With r2SCAN meta-GGA, we obtain for a neutral cobalt vacancy in CoIrSc2 (space group Fm-3m) (calculated in a cell of 32 atoms) a mean density of states in a window of roughly ±0.4 eV centred on EF of 0.439 states/eV per atom, a spin polarisation near the Fermi level of -10.07 %, a net spin magnetic moment per cell of 2.533 Bohr magnetons and a highest spin magnetic moment among all atomic sites of 1.312 Bohr magnetons.
Calculations on a (10-10) film of Ta2NbP3 (about 10 Å thick ({11-20} on the underlying hexagonal axes), with Mo for the outermost Ta) with HSE06 hybrid DFT yield a mean density of states in a window of roughly ±0.2 eV centred on EF of 0.476 states/eV per atom.
Calculations on copper incorporated on the nickel sublattice in Ni4TiMg (space group F-43m) (substituted fraction x = 1/16) with DFT (PBEsol) yield a substitutional energy of 0.4 eV.
Calculations on Ge2As2Te5 (space group P-3m1) with r2SCAN0 yield a calculated largest Eg near the Fermi energy of 1.075 eV and a calculated energy gap between occupied and unoccupied states of 1.075 eV.
With HSE06 hybrid DFT, we obtain for the (001) surface of Ag2ClF2 (space group Fddd) (7.1 Å film) (remark: doubtful: it includes the strain energy of another functional's geometry) a surface formation energy of 0.0 J/m2.
Calculations on tellurium incorporated on the chlorine sublattice in Rb2GeCl4Br2 (space group I4/mmm) (substituted fraction x = 1/16) with vdW-DF2 yield a net spin magnetic moment per cell of 1.001 Bohr magnetons and a highest spin magnetic moment among all atomic sites of 0.388 Bohr magnetons.
With optB88-vdW, we obtain for the (110) face of PdRuP (space group F-43m) (d_slab = 3.9 Å) a surface formation energy of 1.7 J/m2.
With HSE06 hybrid DFT, we obtain for Sn2Ge3C (space group P3m1) a calculated energy band gap of 0.0 eV.
Calculations on InMg2NaSe4 (space group Ama2) with DFT (PBEsol) yield an atomic volume of 28 A^3/atom.
Calculations on a (001) film of ErTiGe (about 8 Å thick, with Y for the outermost Er) with HISS yield an E_vac − EF of 2.9 eV.
Calculations on chlorine incorporated on the selenium sublattice (site 6 of 7) in Pt2Ti2SSe7 (space group P3m1) (substituted fraction x = 1/21) with HSE06+D3(BJ) (remark: doubtful: a missing or small moment may come from starting with too little spin, or none) yield a substitutional energy of -0.5 eV.
With DFT (PBEsol), we obtain for bismuth incorporated on the selenium sublattice (next to 3 Mg and 1 Zn) in ZnCd2MgSe4 (space group P3m1) (substituted fraction x = 1/16) (remark: doubtful: the moment doesn't fit the electron count, so bands are partly filled on this k-mesh) a net spin magnetic moment per cell of 0.778 Bohr magnetons and a highest spin magnetic moment among all atomic sites of 0.258 Bohr magnetons.
Calculations on the (110) face of Zn3Ni4Mn2 (space group C2/m) (d_slab = 9.9 Å) with r2SCAN meta-GGA (remark: doubtful: it includes the strain energy of another functional's geometry) yield a surface formation energy of 1.9 J/m2.
With DD-RSH-CAM, we obtain for nitrogen incorporated on the oxygen sublattice in SrHOBr (space group C2/m) (substituted fraction x = 1/8) a calculated energy gap between occupied and unoccupied states of 5.289 eV, a net spin magnetic moment per cell of 1 Bohr magnetons and a highest spin magnetic moment among all atomic sites of 0.292 Bohr magnetons.
Calculations on the (0001) face of Au2PdMg4 (space group R-3m) (d_slab = 21.9 Å) with PET-OMAD-S (machine-learned potential) yield a surface formation energy of 0.8 J/m2.
With r2SCAN meta-GGA, we obtain for In6CN2 (space group P-1) an atomic volume of 17 A^3/atom.
Calculations on molybdenum incorporated on the aluminum sublattice in D03 AlCu3 (substituted fraction x = 1/8) with r2SCAN+rVV10 yield a substitutional energy of 2.9 eV.
With r2SCAN meta-GGA, we obtain for neutral tin on the tantalum site (site 2 of 2) in SnTa3 (space group P4/mmm) (calculated in a cell of 32 atoms) a mean density of states in a window of roughly ±0.4 eV centred on EF of 0.584 states/eV per atom.
Calculations on titanium incorporated on the tungsten sublattice in Mn4WNb (space group F-43m) (substituted fraction x = 1/4) with DFT (PBEsol) yield a mean density of states in a window of roughly ±0.4 eV centred on EF of 1.425 states/eV per atom, a spin polarisation near the Fermi level of 0.84 % and a highest spin magnetic moment among all atomic sites of 0.226 Bohr magnetons.
Calculations on Ir substituting for Mg in antifluorite Mg2Ge (space group Fm-3m) (1 in 32) with vdW-DF (remark: doubtful: the moment doesn't fit the electron count, so bands are partly filled on this k-mesh) yield a net spin magnetic moment per cell of 1.871 Bohr magnetons and a highest spin magnetic moment among all atomic sites of 0.717 Bohr magnetons.
With BLYP+D3, we obtain for In2CdGeN4 (space group I-42m) an atomic volume of 15 A^3/atom.
With DFT (PBEsol), we obtain for the (110) surface of FeIr2Ni8 (space group C2/m) (6.8 Å film) a net magnetization of 0.8 Bohr magnetons per atom.
Calculations on CoRhNb2 (space group P4/mmm) with r2SCAN meta-GGA yield a unit cell dimension a of 2.810 Å and a cell parameter along the c axis of 7.467 Å.
In experiments on bulk Ga2O3 (β, C2/m), the optical gap is 4.7 eV (single crystal, (100) face, UV transmission). With GW (G₀W₀@r2SCAN), we obtain for the (100) face of Rh2O3(II)-type Ga2O3 (d_slab = 3.7 Å) a calculated energy band gap of 4.6 eV.
With HSE06 hybrid DFT, we obtain for the (0001) surface of Fe2Co3 (space group R-3m) (12.1 Å film) (remark: doubtful) an E_vac − EF of 4.1 eV.
Calculations on Rb2NaRhCl6 (space group P-3m1) with DFT (PBEsol) yield an εs of 6.
Calculations on the (001) face of SnPbSe2 (space group P4/nmm) (d_slab = 12.1 Å) with HSE03 yield a calculated minimum direct band gap of 0.774 eV.
Calculations on Ga substituting for Al in MnAlSi (space group Pnma) (1 in 8) with DFT (PBEsol) yield a calculated largest Eg near the Fermi energy of 0.376 eV and a calculated energy gap between occupied and unoccupied states of 0.376 eV.
With DFT-LDA, we obtain for Au2Cu (space group I4/mmm) (remark: doubtful: it includes the strain energy of another functional's geometry) a formation energy from the elements of 0.0 eV atom⁻¹.
Calculations on FeCoPt2 (space group I4/mmm) with DFT (PBEsol) yield a net magnetization of 1.4 Bohr magnetons per atom.
Calculations on germanium incorporated on the indium sublattice (next to 4 Sb) in In5P2AsSb2 (space group F222) (substituted fraction x = 1/15) with DFT (PBEsol) yield a substitutional energy of 0.8 eV.
With WC, we obtain for the (10-10) face of In2Pd4Ti3 (space group P-3m1) (d_slab = 15.4 Å) a net magnetization of 0.1 Bohr magnetons per atom.